Computed values

r2SCAN+rVV10 predicts that Ga₄Al₃N₄P₃ in Imm2, orthorhombic (+4.5% axial strain in the [010] direction) has a calculated band gap of 0.29 eV.